When Sc4PbGe3 (space group Cm) is calculated with DFT-r2SCAN, the average nearest-neighbor distance around Pb (CN = 9) is 2.917 Å and the average nearest-neighbor distance around Ge (CN = 9) is 2.884 Å.